Q: What does DFT-r2SCAN give for TaNbN (P4/nmm)?
A: The magnetic moment is 0.0 μ_B/atom.

Task: estimate the r2SCAN+U result for Y16Mo15PoO48 (P-1).
Answer: magnetic moment 0.1 μ_B/atom

Task: estimate the r2SCAN+rVV10 result for ZnGa2GeAs4 (I-42m).
Answer: magnetic moment 0.0 μ_B/atom

Q: What does DFT-r2SCAN give for SmTiCo11 (Imm2) (remark: 4f moments left out)?
A: The magnetic moment is 1.3 μ_B/atom.